Calculated properties

Compound  Space group  Case  Method  Remark  Result  experiment
cubic STO  Pm-3m  -  DFT (PBEsol)  -  unit cell dimension a 3.891 Å  a = 3.905 Å (perovskite, 298 K, cubic or pseudocubic cell)
PbZnO2  P4mm  2D slab, number of layers: 1  HSE06@PBE  doubtful  VBM depth below vacuum 5.3 eV  -
HgInAsSe  R3m  Cd substitutional on In (Cd(In)), 1 of 7 replaced  DFT (PBEsol)  -  substitution energy E_sub 0.8 eV  -
beta-tin(IV) nitride  -  -  DFT (r2SCAN)  doubtful  harmonic average of the effective mass of holes over crystal directions 2.595 mₑ  -
calcium indate (CaIn2O4)  Cmcm  -  hybrid DFT (HSE06)  -  heat of formation -2.0 eV atom⁻¹  -
Pb4SnS4Se  C2/m  neutral interstitial O atom (O(i)), 30-atom host supercell  DFT (LDA)  doubtful: the cells may differ in a second way, such as a distortion that only some of them made, so their differences needn't come from the stated change  calculated HOMO-LUMO energy gap ΔEHL 0.151 eV  -
Mg2Zn3Te5(100)  I-4m2  thickness t = 4.4 Å  DFT (PBEsol)  -  specific surface energy 0.3 J m⁻²  -
HfTa2Nb3N6  P-6m2  neutral interstitial C atom (C(i)), 48-atom host supercell  HSEsol  -  electronic density of states near the Fermi level (within about 0.4 eV) 0.164 states/eV per atom  -
La3TlC  Pm-3m  neutral La interstitial, 35-atom cell, from the pure elements  DFT (PBEsol)  -  E_form 1.4 eV  -
SrZnSn2  P21/m  (010) surface, 6.8 Å film  HISS  doubtful: it includes the strain energy of another functional's geometry  specific surface energy 0.7 J m⁻²  -
Fr2VOF5(100)  I4mm  thickness t = 12.7 Å  DFT (PBEsol)  doubtful: the cell isn't fully relaxed  VBM depth below vacuum 7.5 eV  -
YScAs(101)  P4/nmm  thickness t = 3.6 Å  HISS  -  workfunction 3.4 eV  -
Ga6AlSn  P4/mmm  neutral missing Ga atom (v(Ga)) (next to 4 Al and 8 Ga), 32-atom host supercell  PBEsol+D3(BJ)  doubtful  electronic density of states near the Fermi level (within about 0.4 eV) 0.477 states/eV per atom  -
RbMgBi(100)  P4/nmm  thickness t = 9.9 Å  WC  -  calculated energy band gap 0.4 eV  -
CaZr4Zn5(101)  P4/mmm  thickness t = 6.6 Å  r2SCAN+rVV10  -  specific surface energy 1.9 J m⁻²  -
Ti3RhPt2(110)  P4/mmm  thickness t = 8.0 Å  DFT (r2SCAN)  -  electronic density of states near the Fermi level (within about 0.2 eV) 1.127 states/eV per atom  -
Ga4P3Sb  I-42m  neutral missing Sb atom (v(Sb)), relative to the pure elements, supercell of 32 atoms  DFT (r2SCAN)  -  E_form 3.2 eV  -
Y2Ni4GeSb3  P-4m2  As substitutional on Sb (As(Sb)) (4-fold site), 1 of 12 replaced  hybrid DFT (HSE06)  -  substitution energy E_sub -0.6 eV  -
Ca4IrPt(001)  C2/c  thickness t = 7.8 Å  DFT (PBEsol)  -  electronic density of states near the Fermi level (within about 0.2 eV) 0.575 states/eV per atom  -
Au2AgIn2Sn  P-4m2  Ni substitutional on Au (Ni(Au)), 1 of 8 replaced  PET-OMat-S (machine-learned potential)  -  substitution energy E_sub 0.3 eV  -
PbB2Se4(100)  I422  thickness t = 3.7 Å  DFT (LDA)  doubtful: it includes the strain energy of another functional's geometry  specific surface energy 0.4 J m⁻²  -
Zr3N2  R3m  -  PET-OMat-S (machine-learned potential)  -  volume per atom 15 Å^3/atom  -
cesium octafluororhenate(VII) (CsReF8)  P4/nmm  K substitutional on Cs (K(Cs)), 1 of 4 replaced  DFT (r2SCAN)  -  substitution energy E_sub 0.4 eV  -
ScZn2SbO6  R3  neutral Sb-on-Sc antisite (Sb(Sc)), 40-atom host supercell  DFT (r2SCAN)  -  average outward movement of the atoms coordinating the defect site 0.103 Å; displacement d_max of the most displaced host atom 0.141 Å  -
cubic perovskite KTO  -  Sn substitutional on Ta (Sn(Ta)), 1 of 8 replaced  r2SCAN+D3(BJ)  -  calculated largest gap near EF 2.645 eV; calculated HOMO-LUMO energy gap ΔEHL 0.000 eV  undoped KTaO3 (perovskite, Pm-3m): band gap = 3.6 eV
PdNi7  P4/mmm  -  DFT (LDA)  -  electronic density of states near the Fermi level (within about 0.4 eV) 1.567 states/eV per atom; spin polarisation in the vicinity of the Fermi level -59.12 %; maximum spin magnetic moment on a single atom 0.682 μB  -
MnBiSe2Br  -  slab cut parallel to the (001) plane, ~13 Å thick  hybrid DFT (HSE06)  not the ground state  total magnetic moment per atom 1.0 μ_B/atom  -
Cd6ZnS4Se3  R3m  As substituting for S (site 3 of 4), 1 in 12  DFT (PBEsol)  doubtful: it relaxed to a cell whose proportions differ from the given one's by over 8%  substitution energy E_sub 2.3 eV  -
Fe5Co3PdNi  P4mm  (110) surface, 3.8 Å film  HISS  -  calculated energy band gap 0.0 eV  -
CaAg2GeS4(100)  I222  thickness t = 16.9 Å  DFT (PBEsol)  -  specific surface energy 0.2 J m⁻²  -
Sr3Au2Sn4  C2/m  -  hybrid DFT (HSE06)  -  volume per atom 29 Å^3/atom  -
SrPdCuGe2  I-4m2  -  DFT (r2SCAN)  -  volume per atom 19 Å^3/atom  -